Q: What does DFT (PBEsol) give for the band of the Si-H stretch of SiH bonded to three Si (2 modes per cell) at the reacting site after the step Si-H* + Hf(NEtMe)4 → Si-Hf(NEtMe)3* + HNEtMe on H-passivated Si(100)-2×1 surface made up of H–Si–Si–H dimers (computational cell 1.2 nm² in area) (remark: the product may have lower forms)?
A: The avg. bond length (stretching bonds) is 1.510 Å.

Task: estimate the r2SCAN+rVV10 result for the band of the Si-O stretch of OH bonded to Si (mixed with the motion of the slab's own bonds; bend of OH bonded to Si; 6 modes per cell) at the reacting site before the step O-H* + O-MoCl4* → (O)2MoCl3* + HCl (earlier: MoCl5 binds at O-H and loses Cl as HCl) on OH-terminated amorphous SiO2 (4.1 OH nm⁻²) (computational cell 1.5 nm² in area) (remark: one small patch, and a learned potential made the glass).
Answer: avg. bond length (stretching bonds) 1.615 Å, Cartesian force constant of the bonded pair projected onto the bond axis 28.6 eV/Å² and fraction of the band's vibrational character from the assigned motion 44 %